| Crystal | Space group | Theory | Result |
|---|---|---|---|
| STe2 | C2 | HSE06 | calculated minimum direct band gap 1.43 eV |
| AgC2N2Na | C2/c | r2SCAN | net magnetization 0.00 μB/atom |
| LiMnPO4 | Pnma | r2SCAN | enthalpy of formation -2.43 eV/atom |
| potassium thallium selenide K2Tl8Se5 | C2 | r²SCAN+rVV10 | enthalpy of formation -0.59 eV/atom |